First-principles data

DFT (r2SCAN) predicts that a neutral Mo vacancy (VMo) in AlMoTa2N2 (#11) (24-atom cell, from the pure elements) has a defect formation enthalpy ΔH_f of 1.71 eV.